Mg4NiCu2(0001) [No. 166], 14.0 Å thick layer | GGA-PBEsol | work function 3.42 eV
Au8Sb, (110) film, about 13 Å thick, with Ag for the outermost Au | HSE | work function 4.14 eV
CaSn2Bi2(001) [No. 63], 9.2 Å thick layer | HSE | work function 3.78 eV
VMoN2(11-20) [No. 187], 4.2 Å thick layer | r2SCAN+D3(BJ)-ATM | work function 3.99 eV
ScPt2Zn [P63/mmc], (11-20) surface, 10.6 Å film | r2SCAN+SOC | work function 4.44 eV
Hf5In(10-10) [No. 189], 4.7 Å thick layer | BEEF-vdW | work function 3.65 eV
half-Heusler TaCoSn [F-43m], (110) surface, 6.2 Å film | r²SCAN | work function 4.51 eV
BaAuO2(110) [No. 12], 8.8 Å thick layer | r2SCAN+D3(BJ)-ATM | work function 5.12 eV
Sc2ZrIn(100) [No. 139], 6.6 Å thick layer | HSE | work function 3.33 eV
Cu2In2Sb(100) [No. 12], 17.2 Å thick layer | r²SCAN | work function 4.13 eV
Ir2NiGe4(110) [No. 12], 10.1 Å thick layer | r²SCAN | work function 4.80 eV
Nb2Fe(100) [No. 139], 6.2 Å thick layer | r2SCAN+rVV10 | work function 3.98 eV
WPt5Cu4(110) [No. 123], 7.8 Å thick layer | r2SCAN+SOC | work function 5.11 eV
TiMnSe4 [No. 12], two-dimensional crystal, layer count 1 | vdW-DF2 | work function 5.58 eV
Ni3Cu7 [C2/m], (010) surface, 5.3 Å film | GGA-PBEsol | work function 4.96 eV
Mg3NiIn3Ge2 [P-62m], (10-10) surface, 12.5 Å film | DFT-LDA | work function 4.11 eV
Ba2SrAg(010) [No. 62], 5.5 Å thick layer | r2SCAN+rVV10 | work function 2.33 eV
RuIr2Co(110) [No. 123], 7.5 Å thick layer | optPBE-vdW | work function 5.39 eV
Co2Pt3Cu(101) [No. 123], 10.4 Å thick layer | r²SCAN | work function 4.68 eV
Y3Si(010) [No. 62], 4.5 Å thick layer | HSE12s | work function 2.95 eV
MgAu2AgAl2(10-10) [No. 164], 15.5 Å thick layer | GGA-PBEsol | work function 4.64 eV
TaPt2S2Se4 [No. 8], two-dimensional crystal, N = 2 layers | r2SCAN+rVV10 (remark: doubtful) | work function 4.93 eV
MgCu2Zn4(0001) [No. 166], 12.4 Å thick layer | r2SCAN+D3(BJ)-ATM | work function 3.91 eV
RhPt3Sb8(0001) [No. 148], 3.7 Å thick layer | r²SCAN | work function 4.62 eV